- CsKPt3Se4 (Fmm2, #42): PBEsol longitudinal speed of sound in a polycrystal 1.947 km/s, transverse speed of sound in a polycrystal 0.975 km/s, elastic Debye temperature 107.8 K
- PdPt3Te4 (C2/m, #12): r2SCAN longitudinal speed of sound in a polycrystal 3.498 km/s, transverse speed of sound in a polycrystal 1.093 km/s, elastic Debye temperature 132.5 K
- Ga2AlInAs3Sb (Cm, #8): PBEsol longitudinal speed of sound in a polycrystal 4.561 km/s, transverse speed of sound in a polycrystal 2.578 km/s, elastic Debye temperature 290.4 K
- HfNbTi2N2 (Pm, #6): PBEsol longitudinal speed of sound in a polycrystal 6.664 km/s, transverse speed of sound in a polycrystal 3.711 km/s, elastic Debye temperature 522.2 K
- InAl7N5AsP2 (Pm): PBEsol longitudinal speed of sound in a polycrystal 7.262 km/s, transverse speed of sound in a polycrystal 3.885 km/s, elastic Debye temperature 530.5 K
- Y3InO (Pm-3m, #221): MACE-MPA-0 (machine-learned potential) longitudinal speed of sound in a polycrystal 4.746 km/s, transverse speed of sound in a polycrystal 2.808 km/s, elastic Debye temperature 328.3 K
- Ni4Mg3In5 (P-43m, #215): PET-OMat-S (machine-learned potential) longitudinal speed of sound in a polycrystal 4.086 km/s, transverse speed of sound in a polycrystal 2.131 km/s, elastic Debye temperature 263.2 K
- Ca2MgZnGa4Al2 (C222, #21): HSE06 longitudinal speed of sound in a polycrystal 5.489 km/s, transverse speed of sound in a polycrystal 3.417 km/s, elastic Debye temperature 410.6 K
- CaPdAu4 (F-43m, #216): PET-OMAD-S (machine-learned potential) longitudinal speed of sound in a polycrystal 3.627 km/s, transverse speed of sound in a polycrystal 1.753 km/s, elastic Debye temperature 221.0 K
- TiNb5Fe4Pd2 (I4/mmm, #139): PBEsol longitudinal speed of sound in a polycrystal 5.989 km/s, transverse speed of sound in a polycrystal 3.011 km/s, elastic Debye temperature 415.1 K
- Mn2CoAl (P4mm): PBEsol (remark: doubtful) longitudinal speed of sound in a polycrystal 7.041 km/s, transverse speed of sound in a polycrystal 4.149 km/s, elastic Debye temperature 610.9 K
- LiScAgAl (F-43m): PBEsol longitudinal speed of sound in a polycrystal 5.706 km/s, transverse speed of sound in a polycrystal 3.365 km/s, elastic Debye temperature 436.2 K
- ZrTiPt (Imma, #74): PBEsol longitudinal speed of sound in a polycrystal 5.141 km/s, transverse speed of sound in a polycrystal 2.717 km/s, elastic Debye temperature 349.0 K
- CaAg4Au (R3m, #160): PBEsol longitudinal speed of sound in a polycrystal 3.744 km/s, transverse speed of sound in a polycrystal 1.808 km/s, elastic Debye temperature 226.0 K
- Sc3Ru2Cu (Cmmm, #65): PBEsol longitudinal speed of sound in a polycrystal 5.585 km/s, transverse speed of sound in a polycrystal 2.934 km/s, elastic Debye temperature 387.4 K
- MnIrGa (I4mm, #107): PBEsol (remark: not the ground state) longitudinal speed of sound in a polycrystal 5.235 km/s, transverse speed of sound in a polycrystal 2.778 km/s, elastic Debye temperature 393.7 K
- NbWGe2Si2 (Cmmm, #65): PBEsol longitudinal speed of sound in a polycrystal 6.618 km/s, transverse speed of sound in a polycrystal 4.134 km/s, elastic Debye temperature 554.5 K
- Zr2VCN2 (Cm, #8): PBEsol longitudinal speed of sound in a polycrystal 7.387 km/s, transverse speed of sound in a polycrystal 3.846 km/s, elastic Debye temperature 572.1 K
- RbKAuAs (Amm2): PBEsol longitudinal speed of sound in a polycrystal 2.479 km/s, transverse speed of sound in a polycrystal 1.296 km/s, elastic Debye temperature 138.3 K
- MoInO4 (I41md): PBEsol longitudinal speed of sound in a polycrystal 6.682 km/s, transverse speed of sound in a polycrystal 3.180 km/s, elastic Debye temperature 465.6 K
- CuAgB2S4 (I-4, #82): PBEsol longitudinal speed of sound in a polycrystal 6.261 km/s, transverse speed of sound in a polycrystal 3.205 km/s, elastic Debye temperature 435.8 K
- In2Ga2AlAs4P (Cm, #8): MACE-MPA-0+D3(BJ) (machine-learned potential) longitudinal speed of sound in a polycrystal 4.650 km/s, transverse speed of sound in a polycrystal 2.398 km/s, elastic Debye temperature 275.4 K
- TaV2W2Mo (Amm2, #38): PBEsol longitudinal speed of sound in a polycrystal 5.175 km/s, transverse speed of sound in a polycrystal 2.524 km/s, elastic Debye temperature 342.0 K
- CsNaK4I6 (C2/m, #12): r2SCAN longitudinal speed of sound in a polycrystal 2.471 km/s, transverse speed of sound in a polycrystal 1.368 km/s, elastic Debye temperature 127.5 K